crystal, space group, system, functional, remark, result
Li16Sb2N8O, "R-3, no. 148", at a pressure of 6 GPa, PET-OMat-S (machine-learned potential), -, cell volume per atom 9.2 Å³ per atom
BiSbTe3, -, "sheet, +1.5% biaxial strain in its plane", PET-OMAD-S (machine-learned potential), without LO-TO splitting, maximum zone-center phonon frequency (no LO-TO splitting) 165 cm-1
four-layer hexagonal barium ruthenate, -, +3% (0001) biaxial strain, CHGNet 0.3.0 (machine-learned potential), -, strain energy per atom 9.749 meV/atom; direction-averaged in-plane stress σip (positive for tension) 3.612 GPa
ordered Hf0.4Ti0.6O2, "R-3m, no. 166", at a pressure of 5 GPa, GGA-PBE, -, cell volume per atom 9.8 Å³ per atom